Computed values

Formula, Space group, System, Theory, Result
triclinic Mo₇O₄₈PSi₁₆, P1, -, r2SCAN+U, V/N 11.7 A^3/atom
tetragonal CoSi₃Th, I4mm, "(100) surface, treated as non-magnetic", DFT-r2SCAN, surface energy γ 1.41 J m⁻²
monoclinic LiSe₈Sn₄, C2/m, -, DFT-r2SCAN, K0 28 GPa
hexagonal FeSb₂Tb₆, P6̄2m, (101̄0) surface, DFT-r2SCAN, surface energy γ 0.91 J m⁻²